Calculated properties

Compound	Symmetry	Case	Method	Remark	Result
bare Rh(111)	-	band of the bend of CH bonded to two C and Co (the 2nd highest in wavenumber of 6 such; one mode per cell) at the reacting site after the step CoCp(CO)2 → Co(C5H5)(CO)* + CO*, 1.0 nm² cell	r2SCAN+rVV10	such values missed their lab check in r2SCAN+rVV10; the product may have lower forms	harmonic vibrational wavenumber ν̃ 1272 cm⁻¹; harmonic wavenumber with deuterium substituted for hydrogen 999 cm⁻¹
the reaction Ti(CH3)Cl3* → TiCl3* + CH3* on Si/Ti-terminated Ti5Si3(0001)	-	-	harmonic transition-state theory on rev-vdW-DF2	this method missed its lab check on barriers; a stray imaginary mode, so a lower structure may lie near; the program warned about an electronic state; it probably has a faster way to split	log10 of the reactive sticking probability at 300 °C 0.0
substrate-free ZrO2 film with a thickness of 6 cation layers, cut parallel to the (100) plane of the polar Pca21 crystal	-	polar axis c, 1×2 cell, bare, doped with 1 Al for Zr and 1 F for O per 51 Å² cell, dopants in the middle layers	r2SCAN+rVV10	not checked against measurements; the doped film is only metastable	average bond-vector distortion on doping, cation layer 1 from the surface, two-face average 0.06 Å; average bond-vector distortion on doping, cation layer 2 from the surface, two-face average 0.10 Å; average bond-vector distortion on doping, cation layer 3 from the surface, two-face average 0.16 Å
CH3CHO adsorbed on Ir(100)	-	-	RPBE//rev-vdW-DF2	the same calculation in rev-vdW-DF2 missed its lab check; some starts fell apart, so it may be short-lived	chemisorption or physisorption energy (negative if bound) -0.26 eV; reaction energy to form it from the gases CH4, H2O and H2 2.45 eV
alpha-Al2O3	R-3c	Y on Al's site next to Y on Al's site, charge -1, spin 1/2, about C1 symmetry, nucleus: Al with 6 O at 1.81 to 1.99 Å, 4.73 Å from the atom with the most spin	hybrid DFT (HSE06)	-	²⁷Al CQ -5.03 MHz; η_EFG 0.43; Voronoi spin population of the atom 0.008 electrons; s-projected spin magnetization within the atom's PAW sphere 0.005 electrons; Np↑ − Np↓ in the atom's PAW sphere 0.003 electrons; d-projected spin magnetization within the atom's PAW sphere 0.001 electrons
gas-phase reaction between CrO2Cl2 and BCl3 yielding the addition product CrO(BCl2O)Cl3	-	-	ωB97M-V//ωB97X-D3(BJ)	not checked against measurements	H(products) − H(reactants) at 298 K 57.2 kJ mol⁻¹; reaction free energy ΔG at 100 °C and 1 bar 116.6 kJ mol⁻¹; reaction free energy ΔG at 200 °C and 1 bar 133.6 kJ mol⁻¹; reaction free energy ΔG at 300 °C and 1 bar 150.6 kJ mol⁻¹; reaction free energy ΔG at 400 °C and 1 bar 167.6 kJ mol⁻¹
HfO2 glass	-	reaction Hf-O + H2S → Hf-SH + H-O of one molecule with one Hf-O bond, one scissile bond of 2.12 Å selected for a low-lying transition state, with 7 O around the target Hf and 3 Hf around the leaving O, whose other bonds are at 103° and 141° to it	PBE0-D3(BJ) on r2SCAN+rVV10 geometries	a learned potential made the glass; the attacked bond doesn't fully break	calculated Γ-point electronic gap of the cell in the reaction's final state 5.59 eV
SiMe4 adsorbed on bare rutile SnO2(110)	-	non-dissociative adsorption, θ = 0.78 nm⁻²	RPBE-D3//r2SCAN+rVV10	not checked against measurements; depends on the slab's thickness	E_slab+ads − E_slab − E_ads,free -0.81 eV